{"compound": "hexagonal LiI", "method": "r2SCAN+rVV10", "lowest optical vibration at Γ [cm⁻¹]": 31, "highest vibration at Γ, with the longitudinal shift [cm⁻¹]": 340}
{"compound": "AgBi2S3Br", "space_group": "#11", "method": "r2SCAN+rVV10", "lowest optical vibration at Γ [cm⁻¹]": 25, "highest vibration at Γ, with the longitudinal shift [cm⁻¹]": 280}
{"compound": "K5Ti3O6F5", "space_group": "#4", "method": "r2SCAN+rVV10", "lowest optical vibration at Γ [cm⁻¹]": 19, "highest vibration at Γ, with the longitudinal shift [cm⁻¹]": 908}
{"compound": "Cs4Te2Cl3", "space_group": "I4/mmm", "method": "r2SCAN+rVV10", "lowest optical vibration at Γ [cm⁻¹]": 20, "highest vibration at Γ, without the longitudinal shift [cm⁻¹]": 161}